Simulation summary

formula & symmetry & system & expt. & method & remark & theoretical band gap [eV] \\
\hline
Zr$_2$SeTe$_3$ & Pm & - & - & optB88-vdW & - & 0.00 \\
RuNi$_2$Cu$_2$(11$\bar{2}$0) surface & R$\bar{3}$m & thickness t = 6.4 Å & - & HSE06 hybrid DFT & - & 0.00 \\
MnPdPtO$_6$ & P312 & - & - & r²SCAN+rVV10 & - & 1.18 \\
CaCuPtGe$_2$(100) surface & I$\bar{4}$m2 & thickness t = 6.3 Å & - & HSE06 hybrid DFT & - & 0.00 \\
PdHg & P213 & (001) surface, 13.0 Å film & - & HSEsol+SOC & - & 0.00 \\
CsGaH$_4$(100) surface & Pnma & thickness t = 4.9 Å & - & vdW-DF-cx & doubtful: the cells may differ in a second way, such as a distortion that only some of them made, so their differences needn't come from the stated change & 5.43 \\
La$_3$GeS$_2$ & P$\bar{3}$m1 & - & - & HSE06 hybrid DFT & - & 0.00 \\
Ti$_3$W$_3$Al$_2$ & R32 & - & - & optB88-vdW & - & 0.00 \\
Co$_3$Al$_4$(0001) surface & R$\bar{3}$m & thickness t = 12.8 Å & - & r2SCAN meta-GGA & - & 0.00 \\
VHf$_2$Se$_6$ & P$\bar{3}$1m & - & - & rVV10 & - & 0.00 \\
La$_2$O$_3$ & R$\bar{3}$c & - & La2O3 (P-3m1): band gap 5.7 eV & HSE06 hybrid DFT & - & 5.21 \\
Cs$_2$CaMgBi$_2$ & P$\bar{4}$m2 & - & - & HSEsol & - & 1.09 \\